| Crystal | Space group | System | Theory | Remark | ΔH<sub>f</sub> [eV/atom] |
|---|---|---|---|---|---|
| Al<sub>2</sub>O<sub>4</sub>Pb | P2<sub>1</sub>/m | - | r²SCAN | - | -2.71 |
| PuSi | F-43m | - | GGA-PBEsol | not the ground state | 0.72 |
| ordered Mg<sub>0.2</sub>Hg<sub>0.4</sub>Zn<sub>0.4</sub>Te | C222<sub>1</sub> | - | LDA | doubtful: it includes the strain energy of another functional's geometry | -0.36 |
| CaS<sub>2</sub>Sn | P4/nmm | started as P21/m | vdW-DF-cx | - | -1.52 |
| Mg3Hg4Se7 | R3m | R3m order with 43% unlike pairs | HSE | - | -0.78 |
| Pb4Zn2N2AsP | Pm | - | GGA-PBEsol | - | 0.19 |
| Br<sub>4</sub>Cs<sub>2</sub>I<sub>2</sub>Nb | I4/mmm | - | SOGGA | - | -1.36 |
| AlNi<sub>4</sub>Sc<sub>2</sub>Si<sub>3</sub> | P-4m2 | - | r²SCAN | - | -0.79 |